DFT results

Task: estimate the HSE06 result for Er on In's site in zinc-blende InAs (F-43m) (neutral).
Answer: interatomic separation r(Er-As) for the 4 As atoms closest to Er 2.74 Å and harmonic erbium–arsenic stretch constant for the 4 closest arsenic atoms 6.1 eV/Å²